amorphous SiO2 bearing 4.1 OH groups per square nanometer, C atom (in C4H10AlO; bonded to H, O and 2 C) of reacted AlMe2(OiPr) (split into C4H10AlO (on O) and CH3 (on Si)), surface coverage 0.69 nm⁻² / r²SCAN+rVV10 (remark: one small patch, and a learned potential made the glass; the surface is metastable, as it has a lower form; other products may be lower) / r(C-H): 1.09 angstrom / r(C-O): 1.44 angstrom / d(C–C): 1.52 angstrom / height h above the top non-H atom of the adsorbate-free slab: 1.7 angstrom